Within HSEsol, MgLaAu4Zn2 (space group R-3m, rhombohedral) is found to have a N(E) within ~0.4 eV of EF of 0.366 states/eV per atom. ordered CuS0.5Te0.5 (space group I-42d, tetragonal) was studied in DFT (LDA), where its N(E) within ~0.4 eV of EF equals 0.677 states/eV per atom. Ru2Co5Cu5 (space group P3m1, trigonal) was studied in DFT-PBEsol, where its N(E) within ~0.4 eV of EF equals 0.878 states/eV per atom, its spin polarization near the Fermi level equals -19.52 % and its highest spin moment of any atom equals 1.673 Bohr magnetons. Within optB88-vdW, Li substituting for Si (next to 1 C) in Ge5Si2C9 (space group Pm) (25% Li) is found to have a N(E) within ~0.4 eV of EF of 0.154 states/eV per atom. MgCuO2 (space group Cmme, orthorhombic) was studied in DFT (LDA), where its N(E) within ~0.4 eV of EF equals 0.275 states/eV per atom. Within r2SCAN+SOC, Br substituting for Se in Sc5Se4 (space group I4/m) (1 in 12) is found to have a N(E) within ~0.4 eV of EF of 0.813 states/eV per atom. Na incorporated on the Ca sublattice (Na_Ca) in ordered Sr0.5Ca0.5Si2 (space group P-3m1, trigonal) (1 in 4) was studied in LAK, where its N(E) within ~0.4 eV of EF equals 0.129 states/eV per atom. Ba3CaMg (space group Cmcm) was studied in DFT (r2SCAN), where its N(E) within ~0.4 eV of EF equals 1.360 states/eV per atom. Pd6AgBi (space group P4/mmm) was studied in hybrid DFT (HSE06), where its N(E) within ~0.4 eV of EF equals 0.494 states/eV per atom. Ni incorporated on the Co sublattice (Ni_Co) (site 1 of 2) in Ta2Ru3Co3 (space group Pmm2, orthorhombic) (1 in 12) was studied in DFT-PBEsol, where its N(E) within ~0.4 eV of EF equals 1.094 states/eV per atom. Within BEEF-vdW, a neutral Ti vacancy (V_Ti) (site 4 of 5) in Ti12NiAl3 (space group P4/mmm, tetragonal) (32-atom cell) is found to have a N(E) within ~0.4 eV of EF of 1.329 states/eV per atom. Ge incorporated on the Si sublattice (Ge_Si) in Ir2Si (space group Pnma, orthorhombic) (1 in 8) was studied in AM05, where its N(E) within ~0.4 eV of EF equals 0.498 states/eV per atom. Within r2SCAN+rVV10, YRuIn3 (space group Pm-3m, cubic) is found to have a N(E) within ~0.4 eV of EF of 0.411 states/eV per atom. La incorporated on the Ba sublattice (La_Ba) in BaMgAu (space group P-6m2, hexagonal) (1 in 8) was studied in r2SCAN+SOC, where its N(E) within ~0.4 eV of EF equals 0.717 states/eV per atom. Within DFT-PBEsol, V4N (space group Pm-3m, cubic) is found to have a N(E) within ~0.4 eV of EF of 1.159 states/eV per atom, a c11 of 298.2 GPa, a c12 of 218.6 GPa and a c44 of -11.73 GPa. Pt2Pd3Cu (space group P4/mmm, tetragonal) was studied in HISS, where its N(E) within ~0.4 eV of EF equals 0.770 states/eV per atom.